| formula | space group | case | method | remark | substitution energy E_sub [eV] |
|---|---|---|---|---|---|
| intermetallic Cu₇Al | Fm3̄m | Zn substitutional on Al, substitution level 1/4 | r2SCAN | - | 0.50 |
| intermetallic Ba₅Ga₅Sn | P6̄m2 | As substitutional on Sn, substitution level 1/4 | r2SCAN | - | -0.95 |
| K₂B₂S₇ | P1̄ | Ba substitutional on K, substitution level 1/8 | vdW-DF2 | doubtful: it includes the strain energy of another functional's geometry | -1.00 |
| Cd₄Hg₃S₅Se₂ | Cm | Sb substitutional on Se (next to 3 Cd and 1 Hg), substitution level 1/6 | LDA | doubtful: it includes the strain energy of another functional's geometry | 1.90 |
| HfZrZn2 | P4/mmm | Na substituting for Zr, 1 in 8 | r2SCAN | doubtful | 1.72 |
| vacancy-ordered double perovskite Cs2TeBr6 | Fm-3m | S substituting for Br, 1 in 24 | optPBE-vdW | - | 2.20 |
| Bi₂Sb₄Se₃Te₆ | P1 | S substitutional on Se (next to 1 Bi and 5 Sb), substitution level 1/6 | optB88-vdW | doubtful: it includes the strain energy of another functional's geometry | -0.15 |
| niobium nickel antimonide Nb₃Ni₅Sb₅ | P1 | Ti substitutional on Nb (site 1 of 2), substitution level 1/6 | PBEsol | - | -0.46 |
| AgH₃NBr | P2₁/m | P substitutional on N, substitution level 1/12 | r²SCAN+D3(BJ) | - | 1.45 |
| zirconium titanium tin selenide Zr₂TiSn₂Se₁₀ | P3m1 | In substitutional on Sn (site 1 of 2), substitution level 1/6 | r²SCAN+D3(BJ) | - | 0.31 |
| SnMoS₂Se₂ | P1 | P substitutional on S (site 1 of 4), substitution level 1/12 | r²SCAN+rVV10 | - | 0.58 |
| MoPt2Si3 | Pmc21 | In substituting for Si (next to 1 Mo, 5 Pt and 2 Si), 1 in 12 | HSE06 | - | 1.17 |
| intermetallic ZrPdNiSn | F4̄3m | Ta substitutional on Zr, substitution level 1/8 | r2SCAN | - | 1.45 |
| InGaAs2 | I-42m | Ge substituting for In (site 1 of 2), 1 in 8 | r2SCAN | doubtful | 1.32 |
| Sr2SnO4 | P42/ncm | Ta substituting for Sn, 1 in 4 | r2SCAN | - | -2.53 |
| Hf₅S₃Se₅Te₂ | P3m1 | P substitutional on Se (site 2 of 5), substitution level 1/15 | r²SCAN+SOC | doubtful: it includes the strain energy of another functional's geometry | 1.41 |
| Y2Sc3InN6 | P2/m | As substituting for N (next to 4 Sc and 2 Y), 1 in 12 | SOGGA | doubtful: it includes the strain energy of another functional's geometry | 3.57 |
| Bi₂OS₂ | Cmc2₁ | Pb substitutional on Bi (3-fold site), substitution level 1/12 | PBEsol | - | 0.77 |
| K₃TeH | Pm3̄m | Bi substitutional on Te, substitution level 1/8 | r²SCAN+D4 | - | 2.87 |
| Sc₄AsTe₃ | Cmmm | Si substitutional on As, substitution level 1/4 | LDA | doubtful: it includes the strain energy of another functional's geometry | 1.26 |
| alpha-CuInSe₂ | - | W substitutional on In, substitution level 1/10 | SevenNet-0 (machine-learned potential) | - | 1.94 |
| TaSn₄S₇Se₃ | P3m1 | In substitutional on Sn (site 3 of 4), substitution level 1/12 | LDA | doubtful: it includes the strain energy of another functional's geometry | 0.16 |
| Ga₃AlP₂As₂ | P4̄m2 | Be substitutional on Al, substitution level 1/4 | HSE06 | doubtful: it includes the strain energy of another functional's geometry | 1.67 |
| intermetallic ScAgSn | P6₃mc | In substitutional on Sn, substitution level 1/12 | r²SCAN+SOC | doubtful | 0.36 |